* PtGeTe (Pmn21, No. 31): r²SCAN minimum Pt–Ge interatomic distance 2.50 Å, minimum Pt–Te interatomic distance 2.68 Å
* Na3Ag(CO3)2 (C2/m, No. 12): r²SCAN minimum C–O interatomic distance 1.28 Å, minimum Na–O interatomic distance 2.27 Å, minimum Ag–O interatomic distance 2.39 Å
* Sr2NiIr3Ga4 (P-4m2, No. 115): r²SCAN minimum Ir–Ga interatomic distance 2.47 Å, minimum Ni–Ga interatomic distance 2.47 Å, minimum Sr–Ga interatomic distance 3.27 Å
* FrCaH3 (Pm-3m, No. 221): r²SCAN minimum Ca–H interatomic distance 2.32 Å, minimum Fr–H interatomic distance 3.28 Å
* LaYAu2Si2 (P-3m1, No. 164): r²SCAN minimum Au–Si interatomic distance 2.50 Å, minimum Y–Au interatomic distance 3.11 Å, minimum La–Si interatomic distance 3.26 Å
* CuAu2Zn8 (C2/m): r²SCAN minimum Cu–Zn interatomic distance 2.50 Å, Zn–Zn nearest-neighbor distance 2.52 Å, minimum Au–Zn interatomic distance 2.67 Å
* KLiCdS2 (C2/m, No. 12): r2SCAN+rVV10 minimum Li–S interatomic distance 2.43 Å, minimum Cd–S interatomic distance 2.51 Å, minimum K–S interatomic distance 3.10 Å
* RbAgTeCl6 (P312, No. 149): r2SCAN+rVV10 minimum Te–Cl interatomic distance 2.56 Å, minimum Ag–Cl interatomic distance 2.74 Å, minimum Rb–Cl interatomic distance 3.23 Å
* EuB2H6 (C2/m): r²SCAN minimum B–H interatomic distance 1.22 Å, minimum Eu–H interatomic distance 2.48 Å
* La2Mg4IrCu (Amm2, No. 38): r²SCAN minimum Mg–Ir interatomic distance 2.77 Å, minimum Mg–Cu interatomic distance 2.82 Å, minimum La–Ir interatomic distance 2.91 Å, minimum La–Cu interatomic distance 2.96 Å
* Bi4CoS7 (C2/m, No. 12): r²SCAN minimum Co–S interatomic distance 2.36 Å, minimum Bi–S interatomic distance 2.61 Å
* Co24Pt5 (I-43m, No. 217): r²SCAN Co–Co nearest-neighbor distance 2.26 Å, minimum Co–Pt interatomic distance 2.56 Å
* ordered Mg0.625Zn0.375 (Cmmm, No. 65): r²SCAN minimum Mg–Zn interatomic distance 2.75 Å, Mg–Mg nearest-neighbor distance 2.92 Å
* RuRhGaSn (F-43m, No. 216): r²SCAN minimum Rh–Ga interatomic distance 2.70 Å, minimum Ru–Ga interatomic distance 2.70 Å, minimum Ru–Sn interatomic distance 2.70 Å
* Ba3Ge2 (P4/mbm, No. 127): r²SCAN Ge–Ge nearest-neighbor distance 2.52 Å, minimum Ba–Ge interatomic distance 3.45 Å
* MgZr2 (C2/m, No. 12): r²SCAN Mg–Mg nearest-neighbor distance 3.06 Å, Zr–Zr nearest-neighbor distance 3.07 Å
* SrNiZr2N4 (Cmcm, No. 63): r²SCAN minimum Ni–N interatomic distance 1.92 Å, minimum Zr–N interatomic distance 2.14 Å, minimum Sr–N interatomic distance 2.59 Å
* YV6Sn6 (P6/mmm, No. 191): r²SCAN V–V nearest-neighbor distance 2.74 Å, minimum V–Sn interatomic distance 2.78 Å, minimum Y–Sn interatomic distance 3.04 Å
* CrGeAsO (Pmc21, No. 26): r²SCAN minimum Ge–O interatomic distance 1.89 Å, minimum Cr–O interatomic distance 2.54 Å, minimum Cr–As interatomic distance 2.57 Å
* C7H13CoN6 (P21/m, No. 11): r2SCAN+rVV10 minimum N–H interatomic distance 1.02 Å, minimum C–H interatomic distance 1.09 Å, minimum C–N interatomic distance 1.16 Å, minimum Co–C interatomic distance 1.85 Å
* Cs3Ge2BO7 (C2/c, No. 15): r²SCAN minimum B–O interatomic distance 1.48 Å, minimum Ge–O interatomic distance 1.71 Å, minimum Cs–O interatomic distance 3.01 Å
* Zr6PdIn (Pm-3, No. 200): r²SCAN Zr–Zr nearest-neighbor distance 2.71 Å, minimum Zr–Pd interatomic distance 3.09 Å, minimum Zr–In interatomic distance 3.12 Å
* Ba6GeS2Cl3 (C2/m): r2SCAN+rVV10 minimum Ba–S interatomic distance 3.16 Å, minimum Ba–Ge interatomic distance 3.18 Å, minimum Ba–Cl interatomic distance 3.29 Å
* Ra5SiI5 (C2/m, No. 12): r2SCAN+rVV10 minimum Ra–Si interatomic distance 3.29 Å, minimum Ra–I interatomic distance 3.57 Å